With PBE0, we obtain for the P-Ge pair (P_Si–Ge_Si) in beta-Si₃N₄ (space group P6₃/m) a transition level above valence band (+1/-1) of 4.35 eV.
Calculations on the (10-10) surface of Sc5Bi3S (space group P63/mcm) (ending in Bi over Sc) with DFT (r2SCAN) yield a surface energy of 0.81 J/m².
Calculations on Sc on the Sb site (Sc_Sb) in monoclinic Sr₂ScSbO₆ with r²SCAN with HSE06 band edges (remark: further charges may be stable) yield a unpaired electrons (charge -1) of 1 and a unpaired electrons (charge -2) of 0.00.
With hybrid DFT (HSE06), we obtain for the (001) surface of LuRu3O9 (space group P21/m) (ending in O over 2 Ru, from the bulk band edges) an ionization potential of 6.43 eV.
With hybrid DFT (HSE06), we obtain for the (001) surface of orthorhombic SiP (space group Cmc21) (ending in P over 2 P, from the bulk band edges) an electron affinity of 3.85 eV.
With r²SCAN+rVV10, we obtain for PbSnTe₂ (space group P4/mmm) a nearest neighbours (Pb–Te) of 3.21 Å and a nearest neighbours (Sn–Te) of 3.21 Å.
With r²SCAN with HSE06 band edges, we obtain for Ge incorporated on the P sublattice (Ge_P) in HgP₂ (space group P4₃2₁2) (Wyckoff position 8b at (0.19, 0.71, 0.43), most favourable chemical potential limit for the defect) a formation energy with Fermi level at valence band top (charge 0) of 1.03 eV and a formation energy with Fermi level at valence band top (charge -1) of 1.47 eV.
With DFT (r2SCAN), we obtain for the (01-12) surface of Ba3SrTa2O9 (space group P-3m1) (ending in half a plane of O over Ta) a surface energy of 0.74 J/m².
With r²SCAN with HSE06 band edges, we obtain for P incorporated on the S sublattice (P_S) in Rb₂Ag₄S₃ (space group C2/m) (4i, frac. coords. 0.03 0 0.77, growth conditions minimizing the defect's E_form) a formation energy with Fermi level in mid gap of 2.50 eV.
With DFT (r2SCAN), we obtain for Al at infinite dilution in Mn (space group I4̄3m) (remark: it replaces Mn) a heat of solution from its element of -0.70 eV and a change of volume of -6.2 Å³ per solute atom.
Calculations on F vacancy in Ba2TiOF6 (space group Cc) (site 4a at 0.32 0.46 0.05) with r²SCAN with HSE06 band edges (remark: further charges may be stable; Its formation energy is below zero at every Fermi level, so either the crystal takes up this defect in bulk, or a competing phase that would limit it isn't listed) yield an emission width at 300 K (hole capture at charge 0) of 0.76 eV.
With DD-RSH-CAM, we obtain for a Se monovacancy (V_Se) in Hg₃Se₂Cl₂ (space group I2₁3) (remark: further charges may be stable) a transition level above valence band (+2/0) of 2.18 eV, a transition level below conduction band (+2/0) of 1.36 eV, a transition level above valence band (0/-2) of 3.13 eV and a transition level below conduction band (0/-2) of 0.41 eV.